| Compound | Symmetry | Theory | Average volume per atom [Å^3/atom] |
|---|---|---|---|
| Ir4Cu | I4/m | PET-OMat-S (machine-learned potential) | 14 |